{"formula": "amorphous In-Ga-Zn oxide (In:Ga:Zn = 1:2:1)", "case": "Ga atom (neighbours O at 1.84, 1.86 and 1.87 Å; H at 1.60 Å; nearest metal Zn at 3.01 Å; 1.6 Å from the defect) at an O vacancy holding one H (charge +1; as H on metal; the missing O was bonded to 2 Ga and 1 Zn; nearest metals Ga at 1.7 Å, Zn at 2.2 Å, Ga at 2.9 Å, Ga at 3.0 Å and Zn at 3.3 Å)", "xc": "LAK ΔSCF on r2SCAN geometries", "remark": "not checked against measurements; a learned potential made the glass; includes a lasting rearrangement of the glass; without the cell's charged background, about 0.2 eV higher per unit of positive charge", "Ga 2p chemical shift in binding energy, referenced to the average of all Ga sites in the defect-free film [eV]": 0.02}
{"formula": "Ta2N", "sg": "P-31m", "case": "interstitial W", "xc": "RPBE on r2SCAN geometries", "remark": "not checked against measurements", "dissolution energy of W, referenced to bulk W [eV]": 7.68}
{"formula": "originally adsorbate-free amorphous Al2O3 following an uptake of 0.9 HBr per nm²", "case": "reaction HBr(g) → HBr(surface, split or whole), cell area 1.11 nm²", "xc": "HSE06//r2SCAN+rVV10", "remark": "not checked against measurements; a rebuilt layer, which a real surface needn't reach; one patch of a glass that a learned potential made", "avg. reaction energy, zero to current coverage [eV]": -2.32}
{"formula": "gaseous V(SH)4", "case": "name: tetrakis(sulfanyl)vanadium", "xc": "binary-encounter-Bethe (BEB) theory on G0W0 levels//ωB97X-D3(BJ)", "remark": "not checked against measurements", "total ionization cross section at an incident electron energy of 70 eV [Å²]": 20.8, "total ionization cross section at an incident electron energy of 100 eV [Å²]": 19.6, "total ionization cross section at an incident electron energy of 200 eV [Å²]": 15.0, "total ionization cross section at an incident electron energy of 500 eV [Å²]": 8.54, "total ionization cross section at an incident electron energy of 1000 eV [Å²]": 5.12}